Computed values

Br$_{6}$Cs$_{2}$KSb (space group Fm-3m) | r2SCAN+rVV10 | E$_{f}$ -1.50 eV atom⁻¹